Computed values

ordered Ge₀.₅Si₀.₅O₂ in No. 5, uniaxial strain ∥ [001]: +1.5% by GGA-PBEsol -> electron effective mass m* 0.61 m_0
BaCdF₄ in No. 166 by GGA-PBE -> electron effective mass m* 0.55 m_0
anti-CdCl2-type Cs2O in R-3m, at 4 GPa by r²SCAN -> electron effective mass m* 0.35 m_0
α-CsSO₂F in No. 62, ε_biax = -2% in the (001) plane by WC -> electron effective mass m* 3.57 m_0
MgZn4S3Se2 in R3m, -1.2% uniaxial strain along [1-100] by GGA-PBE -> electron effective mass m* 0.15 m_0
Al₃P₂As in No. 9 by GGA-PBEsol (remark: doubtful) -> electron effective mass m* 0.32 m_0
LiAg3Cl4 in P-43m by GFN1-xTB (tight binding) -> electron effective mass m* 1.06 m_0
MgSiO₃ in No. 12 by GGA-PBE -> electron effective mass m* 0.43 m_0
gray selenium (Se), (0001) in-plane biaxial strain of +2.4%, no out-of-plane cell relaxation by DFT-LDA -> electron effective mass m* 0.08 m_0
Ag₂PbGeTe₄ in No. 40, (001) in-plane biaxial strain of -2.4%, no out-of-plane cell relaxation by TPSS -> electron effective mass m* 0.35 m_0
Ba₃TiO₅ in No. 140, ε_biax = +1% in the (110) plane by vdW-DF2 -> electron effective mass m* 1.46 m_0
Ba2SrTeO6 in R-3 by GGA-PBEsol -> electron effective mass m* 0.47 m_0
ordered K₀.₅Na₀.₅ZnF₃ in No. 225, +3% [001] uniaxial strain, lateral dimensions fixed by PW91 -> electron effective mass m* 0.46 m_0
Zn₂SnO₄ in No. 55, ε_biax = -0.5% in the (001) plane by GGA-PBE -> electron effective mass m* 0.16 m_0; vs experiment: unstrained Zn2SnO4 (Fd-3m): electron mass 0.23 m_e
Cs₃Cl₂Br in No. 71, uniaxial strain ∥ [100]: -1.2% by GGA-PBE -> electron effective mass m* 0.41 m_0
InGaO3 in I4/mcm, at 7.5 GPa by GGA-PBEsol -> electron effective mass m* 0.16 m_0
GeSi₂N₄ in No. 11, ε_biax = +2% in the (001) plane by GGA-PBEsol (remark: doubtful: the result may have an error that comes from the set-up or the analysis) -> electron effective mass m* 0.45 m_0
BaSr₂Sn₃O₉ in No. 123 by r2SCAN+rVV10 -> electron effective mass m* 0.22 m_0
M'-YTaO₄ in No. 13, ε_biax = -0.8% in the (001) plane by GGA-PBE -> electron effective mass m* 1.83 m_0
raspite-type PbWO₄, uniaxial strain ∥ [100]: +1% by GGA-PBE (remark: doubtful) -> electron effective mass m* 1.61 m_0
Hf₂SnS₃Se₃, two-dimensional (2D) nanosheet, +3% in-plane biaxial strain by GGA-PBEsol -> electron effective mass m* 0.43 m_0
Sr₂AlTaO₆ in No. 123, ε_biax = +0.75% in the (110) plane by GGA-PBEsol (remark: doubtful) -> electron effective mass m* 0.40 m_0
MgP₂SnS₆, two-dimensional (2D) nanosheet by DFT-LDA -> electron effective mass m* 0.72 m_0
Cd5S2Se2Te in I-4m2 by PBEsol+D3 -> electron effective mass m* 0.08 m_0